Q: What does r2SCAN+D3(BJ) give for NbPtS4 in P2/m?
A: The ΔE_f is -0.74 eV per atom.

Q: What does MACE-MPA-0 (machine-learned potential) give for NbSn3S6Se2 in Cm?
A: The ΔE_f is -0.50 eV per atom.

As measured, GaTe (C2/m) has a formation enthalpy of -78.8 kJ/mol (298 K, calorimetry).
Q: What does r2SCAN+D4 give for hexagonal GaTe (remark: doubtful: it includes the strain energy of another functional's geometry)?
A: The ΔE_f is -0.41 eV per atom.

Task: estimate the PBE+U result for K3CrO3 in I-43m.
Answer: ΔE_f -1.73 eV per atom

Task: estimate the PBE+U result for GdVB4 in Pbam.
Answer: ΔE_f -0.65 eV per atom

Task: estimate the PET-OMat-S (machine-learned potential) result for Li3CaMnN3 in R-3.
Answer: ΔE_f -0.74 eV per atom

Task: estimate the r²SCAN result for Cu2AlGaO4 in Imm2.
Answer: ΔE_f -1.93 eV per atom

As measured, HfN (Fm-3m) has a formation enthalpy of -368.84 kJ/mol (298 K).
Task: estimate the PET-MAD-S 1.6 (machine-learned potential) result for HfN in P63/mmc.
Answer: ΔE_f -1.55 eV per atom

Q: What does r²SCAN give for In3Na5O4 in Cmmm (remark: doubtful: it includes the strain energy of another functional's geometry)?
A: The ΔE_f is -1.07 eV per atom.

Task: estimate the MACE-MPA-0 (machine-learned potential) result for ZrTa5N6 in C2/m.
Answer: ΔE_f -1.08 eV per atom

Task: estimate the r2SCAN+rVV10 result for TaBiS5 in Pm (remark: doubtful: it includes the strain energy of another functional's geometry).
Answer: ΔE_f -0.40 eV per atom

Task: estimate the SevenNet-0 (machine-learned potential) result for SrAl2SnO6 in R32.
Answer: ΔE_f -2.46 eV per atom

Q: What does PET-OMat-S (machine-learned potential) give for HfZr in R-3m?
A: The ΔE_f is 0.06 eV per atom.

Task: estimate the GGA-PBE result for Ga4SeS3 in Pm (remark: doubtful: it includes the strain energy of another functional's geometry).
Answer: ΔE_f -0.56 eV per atom

Task: estimate the rev-vdW-DF2 result for LaPdAl3 in I4mm.
Answer: ΔE_f -0.73 eV per atom

Q: What does GGA-PBE give for Ta5C6 in P63/mcm?
A: The ΔE_f is -0.22 eV per atom.